Within DFT-PBE, a neutral selenium self-interstitial (Seᵢ) in Sn₃S₂Se (space group P-3m1, No. 164) (24 atoms/cell) is found to have a calculated gap between filled and empty levels of 0.000 eV.
Within DFT-PBEsol, As substituting for Ge in Co2Ge (space group Pnma) (12.5% As) is found to have a lattice constant a of 4.965 Å, a lattice constant b of 3.760 Å, a lattice constant c of 7.130 Å, a mean distance from the doped site to its 10 nearest neighbours of 2.427 Å and a change in volume per atom of 0.106 %.
A (11-20) slab of InGaAl₂P₄ (space group P3m1, No. 156) (3.9 Å thick film) was studied in HSE06@PBE, where its calculated smallest direct gap equals 2.909 eV.
A (11-20) slab of Al₅P₂As₃ (space group R3m, No. 160) (4.0 Å thick film) was studied in DFT-PBE, where its calculated band gap equals 2.07 eV.
Within HSE06@PBE, a neutral oxygen-site vacancy (VO) (site 4 of 4) in AgInPt₃O₈ (space group R3m, No. 160) (26 atoms/cell) is found to have a calculated widest gap near the Fermi level of 1.640 eV and a calculated gap between filled and empty levels of 1.640 eV.
Cs₂CdSeSO₆ (space group R3m, No. 160) was studied in HSE06@PBE, where its calculated band gap equals 4.87 eV.
CsRbSnBr₃I₃ (space group C2, No. 5) was studied in PBE0, where its calculated band gap equals 1.88 eV.
B2 ZrOs was studied in DFT-PBE, where its formation energy equals -0.55 eV/atom.
A nanosheet of Zr₃TiSe₈ (space group Pmm2, No. 25) (2-layer slab) was studied in PBE+D3(BJ) (remark: doubtful), where its electron affinity equals 5.49 eV.
The (100) surface of D022 TaAl3 (space group I4/mmm) (15.3 Å film) was studied in DFT-r2SCAN, where its surface energy equals 2.15 J/m2.
Al₇P₃Sb₃As (space group P1, No. 1) was studied in vdW-DF-cx, where its hole mass (harmonic mean over directions) equals 0.308 m_e.
The (10-10) surface of lonsdaleite (C) (space group P63/mmc) (8.7 Å film, hydrogen-capped) was studied in DFT-PBE, where its distance between the film's outermost nuclei other than H equals 7.202 Å and its shortest distance between two atoms other than H equals 1.533 Å.
WGeSi (space group Cmcm, No. 63) was studied in PET-OMat-S (machine-learned potential) (remark: without LO-TO splitting), where its highest zone-center phonon frequency equals 360 cm-1.
Within DFT-PBEsol, the (11-20) surface of Mg2Zn3S5 (space group R3m) (7.7 Å film) is found to have an electron affinity of 3.40 eV.
The (100) surface of Pb3S2Se (space group C2/m) (12.9 Å film) was studied in DFT-PBEsol (remark: doubtful: it includes the strain energy of another functional's geometry), where its surface energy equals 0.48 J/m2.
A sheet of CdTiBr6 was studied in PET-OMat-S (machine-learned potential), where its formation energy equals -1.20 eV/atom.
Within DFT-PBEsol, a neutral hafnium-site vacancy (VHf) (site 1 of 4) in Hf₄N₃ (space group R3m, No. 160) (Hf-rich case, periodic cell with 28 atoms) is found to have a formation energy of 3.47 eV.
A (100) slab of Mg₄ZnO₅ (space group C2/m, No. 12) (8.6 Å thick film) was studied in DFT-PBEsol, where its ionization energy equals 4.37 eV.
Within DFT-PBEsol, an oxygen dopant on a carbon site (OC) (next to 3 C and 1 Si) in SiC₃ (space group R3m, No. 160) (-0.75% equibiaxial strain in (0001) ∥ cubic {111}, replacing 1 in every 21) is found to have a lattice constant a of 2.799 Å, a lattice constant c of 13.96 Å, a mean distance from the doped site to its 4 nearest neighbours of 1.998 Å and a change in volume per atom of -0.681 %.
GeSn₂N₄ (space group P2₁/m, No. 11) was studied in r2SCAN+D3(BJ) (remark: doubtful: it includes the strain energy of another functional's geometry), where its formation energy equals 0.08 eV/atom.
Within AM05, PtGe₄ (space group P4/nbm, No. 125) (remark: doubtful: it includes the strain energy of another functional's geometry) is found to have a formation energy of -0.15 eV/atom.
Within DFT-PBE, a neutral tungsten-site vacancy (VW) (site 2 of 2) in Ta₃W₄ (space group R3, No. 146) (35 atoms/cell) is found to have a density of states within about 0.4 eV of the Fermi level of 0.697 states/eV per atom.
Within DFT (LDA), the (010) surface of Ta2WMo2 (space group Fmmm) (4.6 Å film) is found to have a density of states within about 0.2 eV of the Fermi level of 1.186 states/eV per atom.
Within DFT-PBEsol, a (11-20) slab of Ga₃PAsSb (space group P3m1, No. 156) (6.1 Å thick film) is found to have an electron affinity of 4.84 eV.
A (110) slab of Ti₄AgCu (space group P4/mmm, No. 123) (4.1 Å thick film) was studied in optB88-vdW (remark: doubtful: it includes the strain energy of another functional's geometry), where its surface energy equals 1.94 J/m2.
PtNiAl2 (space group P21) was studied in MACE-MPA-0 (machine-learned potential), where its formation energy equals -0.84 eV/atom.
TaNbW₂S₅O₃ (space group Cm, No. 8) was studied in PET-MAD-S 1.6 (machine-learned potential), where its transverse speed of sound in a polycrystal equals 3.082 km/s and its elastic Debye temperature equals 407.8 K.
Within HSE06@PBE, a (0001) slab of potassium phosphide (space group P6₃/mmc, No. 194) (5.1 Å thick film) is found to have an ionization energy of 2.49 eV.
Within DFT-PBEsol, Ba5Al5Pb (space group P-6m2) is found to have a density of states within about 0.4 eV of the Fermi level of 0.510 states/eV per atom.
ZnCd₃Te₄ (space group P-43m, No. 215) was studied in DFT-PBEsol, where its birefringence (extraordinary less ordinary index) equals 0.000.
Within DFT-r2SCAN, the (001) surface of orthorhombic CaTiO3 (space group Pnma) (5.3 Å film) is found to have an ionization energy of 6.32 eV.
Within rev-vdW-DF2, an iron dopant on a platinum site (FePt) in TiPtS₂Se₂ (space group P-3m1, No. 164) (1 in every 4 substituted) is found to have a density of states within about 0.4 eV of the Fermi level of 0.353 states/eV per atom, a spin polarisation near the Fermi level of -27.51 %, a net spin moment of the cell of 1.282 μB and a largest spin moment on one atom of 1.288 μB.